Simulation summary

ferroelectric orthorhombic zirconium oxide, fluorine interstitial (F_i) | r2SCAN with HSE06 band edges (remark: a lower state may be missing; a further charge may be stable) | lower end of the stable charge-state range: -1 e